Computed values

Calculations on Tb8Rh5C12 (C2/m) with r2SCAN yield an average volume of terbium atoms by Bader partitioning of 15.5 Å^3, an average volume of rhodium atoms by Bader partitioning of 20.2 Å^3 and an average volume of carbon atoms by Bader partitioning of 11.9 Å^3. Calculations on LaFe (Fmmm, no. 69) with r²SCAN+rVV10 yield a maximum integrated spin magnetization within an atomic sphere of 2.28 Bohr magnetons. With r²SCAN+rVV10, we obtain for the 237Np Mössbauer effect in K2LiNp3S8 (P1, no. 1) an average Mössbauer isomer shift (IS) referenced to NpAl2 of -9 mm/s. Calculations on GeVSe3 (P21/m) with HSE06 yield a calculated electronic band gap of 0.00 eV. With r2SCAN, we obtain for Y11Co4Ga9 (Cmmm, no. 65) an occupation n_4p per Ga atom of 2.3 and an occupied Ga 4p band centre relative to E_F of -2.07 eV. With r2SCAN, we obtain for TiTa2Al (P4/mmm, no. 123) an unscreened Drude ħω_p of 4.03 eV, a minimum unscreened plasma energy over polarizations of 3.63 eV, a position of the lowest plasmon resonance of 19.22 eV, a −ε_1/ε_2 at 633 nm of 0.09, an absorptance averaged over the solar spectrum in the opaque limit of 40 % and a visible transmittance T_vis at a film thickness of 10 nm of 21 %. With r²SCAN+rVV10, we obtain for ordered W0.5Mo0.5Te1.5Se0.5 (P3m1, no. 156) a density of states at the Fermi energy including spin-orbit interaction of 0.018 per eV per atom. Calculations on La4IrAl (F-43m, no. 216) with r2SCAN yield an average volume of lanthanum atoms by Bader partitioning of 28.5 Å^3, an average volume of iridium atoms by Bader partitioning of 31.8 Å^3 and an average volume of aluminum atoms by Bader partitioning of 31.2 Å^3.